Calculated properties

formula  space group  case  functional  result
PtCu3  Pm-3m  Li substituting for Pt, 1 in 8  HISS  average DOS within approximately ±0.4 eV of the Fermi level 0.208 states/eV per atom
LaTiPO  P4/nmm, No. 129  Zr_{La}, 1 out of 8  WC  average DOS within approximately ±0.4 eV of the Fermi level 0.537 states/eV per atom
Ta3Mo  Immm, No. 71  neutral Va_{Ta} (site 2 of 2), 36-atom host supercell  r2SCAN+SOC  average DOS within approximately ±0.4 eV of the Fermi level 0.924 states/eV per atom
WTi2VC4  P-1, No. 2  Mo_{W}, 1 out of 4  r2SCAN+rVV10  average DOS within approximately ±0.4 eV of the Fermi level 0.365 states/eV per atom
Co4NiCu  R3  Al substituting for Co (next to 6 Co, 3 Cu and 3 Ni), 1 in 16  DFT-PBEsol  average DOS within approximately ±0.4 eV of the Fermi level 1.045 states/eV per atom; spin polarisation near the Fermi level -61.56 %; maximum spin magnetic moment on a single atom 1.656 μ_B
SrAgIn  P31m, No. 157  -  HSE12s  average DOS within approximately ±0.4 eV of the Fermi level 0.518 states/eV per atom
Ti  Fm-3m  Mn substituting for Ti, 1 in 27  DFT-PBEsol  average DOS within approximately ±0.4 eV of the Fermi level 1.627 states/eV per atom; spin polarisation near the Fermi level -0.68 %; total magnetization of the cell 2.586 μ_B; maximum spin magnetic moment on a single atom 2.753 μ_B
NbCo2Al3  P4/mmm, No. 123  Zn_{Al} (8-fold site), 1 out of 12  HISS  average DOS within approximately ±0.4 eV of the Fermi level 0.227 states/eV per atom
Hf3PdNiAuAl3  P3  neutral H interstitial, 27-atom cell  rMS-RPBEl  average DOS within approximately ±0.4 eV of the Fermi level 0.477 states/eV per atom
indium(II) telluride  Fm-3m, No. 225  Zn_{In}, 1 out of 16  DFT-PBEsol  average DOS within approximately ±0.4 eV of the Fermi level 0.405 states/eV per atom
Ca6MgGa  C2/m  Li substituting for Ga, 1 in 4  DFT (r2SCAN)  average DOS within approximately ±0.4 eV of the Fermi level 0.849 states/eV per atom
MgPd3In3  R-3m, No. 166  -  hybrid DFT (HSE06)  average DOS within approximately ±0.4 eV of the Fermi level 0.334 states/eV per atom
IrPdGe2  Pmn21  neutral Ge-on-Pd antisite, 32-atom cell  DFT-PBEsol  average DOS within approximately ±0.4 eV of the Fermi level 0.284 states/eV per atom
Zr2Pt12CuAg  I4/mmm, No. 139  -  DFT (r2SCAN)  average DOS within approximately ±0.4 eV of the Fermi level 0.770 states/eV per atom; mixing energy relative to ZrPt6Cu and ZrPt6Ag in the P4/mmm structure 4.525 meV/atom
Zr6IrSb2  P31m, No. 157  neutral Zr_{Sb}, 27-atom host supercell  DFT-PBEsol  average DOS within approximately ±0.4 eV of the Fermi level 0.910 states/eV per atom
MgY2ScC  P4/mmm  neutral Mg vacancy, 40-atom cell  HISS  average DOS within approximately ±0.4 eV of the Fermi level 0.477 states/eV per atom